DFT results

InGa3Sb4 (space group P-4m2)
functional: DFT-r2SCAN
density: 5.546 g/cm³
mean distance to the nearest neighbour: 2.685 Å
lattice constant a: 4.410 Å
lattice constant c: 12.49 Å
mean distance from the Sb site to its 4 nearest neighbours: 2.703 Å

Mg<sub>2</sub>Cd<sub>5</sub>STe<sub>6</sub> (space group R3m)
functional: DFT-r2SCAN
density: 5.025 g/cm³
mean distance to the nearest neighbour: 2.747 Å
lattice constant a: 4.553 Å
lattice constant c: 77.78 Å
mean distance from the Cd site to its 4 nearest neighbours: 2.803 Å

HfTiHg (space group P4/nmm)
functional: DFT-r2SCAN
density: 11.88 g/cm³
mean distance to the nearest neighbour: 2.891 Å
lattice constant a: 3.529 Å
lattice constant c: 9.586 Å
mean distance from the Hg site to its 14 nearest neighbours: 3.208 Å

Sc<sub>4</sub>SnB<sub>2</sub>Se (space group P-6m2)
functional: DFT-r2SCAN
density: 4.424 g/cm³
mean distance to the nearest neighbour: 2.573 Å
lattice constant a: 3.490 Å
lattice constant c: 14.21 Å
mean distance from the B site to its 6 nearest neighbours: 2.445 Å